Task: estimate the HSE06 on r2SCAN geometries result for an O atom (bonded to 2 In, 1 Ga and 1 Zn; 3.26 Å from the defect) at an O vacancy holding one H (charge -1; as H on metal; the missing O was bonded to 1 In, 1 Ga and 1 Zn; nearest metals In at 1.6 Å, Ga at 1.7 Å, Zn at 2.5 Å, Zn at 2.7 Å and Ga at 3.7 Å) in InGaZnO4 in the amorphous phase (remark: such values missed their lab check; a learned potential made the glass; metals trap two of the electrons, and in HSE06 such forms are almost never as stable as charge +1).
Answer: nuclear quadrupole coupling constant C_Q of ¹⁷O 3.85 MHz